{"compound": "Ti-Ni-Al compound TiNiAl3", "space_group": "#63", "method": "r2SCAN", "near-Fermi-level density of states (DOS, window half-width ≈ 0.4 eV) [states/eV per atom]": 0.632}
{"compound": "Pd-Cu-In compound Pd3CuIn2", "space_group": "#123", "system": "(101) face, 9.2 Å thin film", "method": "r2SCAN", "surface energy [J/m^2]": 1.42}
{"compound": "yttrium nickel antimonide (YNi2Sb2)", "system": "slab cut parallel to the (100) plane, ~9 Å thick, indexed on the ordered crystal's axes, outermost Ni replaced by Cu", "method": "r2SCAN", "theoretical electronic band gap [eV]": 0.00}
{"compound": "barium niobium oxide (BaNb7O9)", "space_group": "#123", "system": "Cl substitutional on O (ClO) (site 1 of 4), 1/18 substitution", "method": "HSE06", "ΔE_sub [eV]": 3.23}
{"compound": "Au-Cu-Bi compound Au5CuBi", "space_group": "#123", "system": "Ni substitutional on Cu (NiCu), 1/4 substitution", "method": "rMS-RPBEl", "near-Fermi-level density of states (DOS, window half-width ≈ 0.4 eV) [states/eV per atom]": 0.431}
{"compound": "HfSn4SSe9", "system": "nanosheet", "method": "r2SCAN", "a-axis length [Å]": 3.806, "cell parameter along the b axis [Å]": 33.07, "thickness d from the bottommost to the topmost atom [Å]": 3.329}
{"compound": "Fe-Co-Pt-Ni compound Fe4Co3PtNi2", "space_group": "#99", "system": "(110) face, 8.0 Å thin film", "method": "SOGGA", "workfunction [eV]": 4.95}
{"compound": "Cr-Ru compound CrRu3", "space_group": "#59", "system": "(001) face, 9.2 Å thin film", "method": "HSE06", "near-Fermi-level density of states (DOS, window half-width ≈ 0.2 eV) [states/eV per atom]": 0.682}
{"compound": "Ti2GaN MAX phase", "system": "Cr substitutional on Ga (CrGa), 1/8 substitution", "method": "r2SCAN", "a-axis length [Å]": 2.990, "cell parameter along the c axis [Å]": 13.36, "average distance from the dopant site to its 12 nearest neighbors [Å]": 2.898, "relative variation of the volume per atom [%]": 0.324}
{"compound": "Ca-Mg-Cu compound CaMg2Cu2", "system": "slab cut parallel to the (010) plane, ~9 Å thick, indexed on the ordered crystal's axes", "method": "LDA", "remark": "doubtful", "near-Fermi-level density of states (DOS, window half-width ≈ 0.2 eV) [states/eV per atom]": 0.511}
{"compound": "Ru-Pt-Ga compound Ru3PtGa4", "space_group": "#166", "system": "neutral vacant Pt site (VPt), 32-atom supercell, referenced to the pure elements", "method": "OFR2", "remark": "doubtful: it includes the strain energy of another functional's geometry", "defect formation enthalpy ΔHf [eV]": 2.02}
{"compound": "Fe-Ga compound Fe7Ga3", "space_group": "#12", "system": "(110) face, 10.5 Å thin film", "method": "PBEsol", "surface energy [J/m^2]": 2.48}
{"compound": "Hf-Zr-Ga compound HfZrGa2", "space_group": "#109", "system": "(110) face, 6.8 Å thin film", "method": "PBEsol", "average nearest-neighbour interatomic distance [Å]": 2.633, "vertical distance between the film's topmost and bottommost nuclei [Å]": 5.523, "shortest nearest-neighbor distance [Å]": 2.491}
{"compound": "Ca-La-Ni-Ga compound CaLa2Ni4Ga2", "space_group": "#12", "system": "(010) face, 8.3 Å thin film", "method": "PET-OMat-S (machine-learned potential)", "surface energy [J/m^2]": 1.05}
{"compound": "Cu2ICl", "space_group": "#115", "method": "r2SCAN", "maximum zone-centre vibrational frequency of the computational cell [1/cm]": 203.6}
{"compound": "PtGe2", "system": "(110) film, about 11 Å thick", "method": "PBEsol", "workfunction [eV]": 4.76}
{"compound": "Au-Cu compound Au3Cu", "space_group": "#139", "system": "(100) face, 7.9 Å thin film", "method": "r2SCAN", "near-Fermi-level density of states (DOS, window half-width ≈ 0.2 eV) [states/eV per atom]": 0.306}
{"compound": "Ta2AlC MAX phase", "space_group": "P63/mmc", "system": "Cu substituting for Al, 1 in 8", "method": "r2SCAN", "a-axis length [Å]": 3.074, "cell parameter along the c axis [Å]": 13.92, "average distance from the dopant site to its 12 nearest neighbors [Å]": 2.951, "relative variation of the volume per atom [%]": -0.309}
{"compound": "Hf2NbCN2", "space_group": "I4mm", "system": "(110) surface, 4.5 Å film", "method": "HSE06", "theoretical electronic band gap [eV]": 0.00}
{"compound": "TiTaNb3C4", "space_group": "Cm", "method": "PBEsol", "E_form [eV per atom]": -0.73}
{"compound": "Cu3Au-type MnPt3", "method": "HSE06", "remark": "doubtful", "spin polarization ratio near the Fermi energy [%]": 7.10}
{"compound": "Pb2SnSeTe2", "space_group": "#156", "system": "neutral Te interstitial (Te_i), 24-atom supercell, referenced to the pure elements", "method": "PET-OMat-S (machine-learned potential)", "defect formation enthalpy ΔHf [eV]": 2.01}
{"compound": "scandium zirconium oxide (Sc2Zr2O7)", "space_group": "#12", "method": "HSE06", "theoretical electronic band gap [eV]": 6.03}
{"compound": "Ir7Rh", "space_group": "Fm-3m", "system": "neutral Ir vacancy (next to 12 Ir), 32-atom cell", "method": "r2SCAN", "average outward movement of the atoms coordinating the defect site [Å]": -0.011, "largest atomic shift in the host crystal [Å]": 0.011}
{"compound": "Pb5Sn2S5Se2", "space_group": "#8", "system": "neutral Se antisite on the S site (SeS) (site 2 of 5), 42-atom supercell, referenced to the pure elements", "method": "MS2", "remark": "doubtful: it includes the strain energy of another functional's geometry", "defect formation enthalpy ΔHf [eV]": 0.01}
{"compound": "molybdenum vanadium telluride (MoVTe4)", "space_group": "#8", "system": "nanosheet, 2 monolayers", "method": "r2SCAN", "near-Fermi-level density of states (DOS, window half-width ≈ 0.2 eV) [states/eV per atom]": 0.477}
{"compound": "strontium iridium oxide (Sr4IrO6)", "space_group": "#167", "system": "Pb substitutional on Ir (PbIr), 1/4 substitution", "method": "HSE06", "theoretical E_gap (HOMO-LUMO) [eV]": 1.091, "total spin moment ms of the cell [μB]": 3, "maximum local spin moment [μB]": 0.706}
{"compound": "Rb2InBiBrCl5", "space_group": "#1", "method": "r2SCAN", "E_form [eV per atom]": -1.55}
{"compound": "BiVO4", "space_group": "Pbcn", "system": "(010) surface, 17.8 Å film", "method": "rMS-RPBEl", "remark": "doubtful: it includes the strain energy of another functional's geometry", "surface energy [J/m^2]": 0.13}
{"compound": "Zr4NiPtGe2Si2", "space_group": "#8", "method": "r2SCAN", "B0 [GPa]": 162}
{"compound": "SrCuAl2", "space_group": "R-3m", "system": "Zr substituting for Sr, 1 in 8", "method": "HISS", "near-Fermi-level density of states (DOS, window half-width ≈ 0.4 eV) [states/eV per atom]": 0.380}
{"compound": "manganese iron aluminum boride (Mn3FeAl2B4)", "space_group": "#8", "method": "r2SCAN", "remark": "doubtful", "E_form [eV per atom]": -0.35}